Simulation summary

r²SCAN+rVV10 run on wurtzite-phase Al0.67Sc0.33N(0001) layer between two molybdenum (110) contacts held at the same potential, 8 cation planes thick, ordered alloy with zigzag chains of the rarer cation, at +1% biaxial strain, bcc Mo strained to fit the film, abrupt single-domain model, at the interface that the polarization points away from (remark: not checked against measurements) finished: interfacial Sc–Mo contact density (Sc in the film, Mo in the electrode) = 14.2 per nm², shortest Sc(film)–Mo(electrode) distance = 2.71 Å, average contact length d_avg from scandium in the film to molybdenum in the electrode = 3.22 Å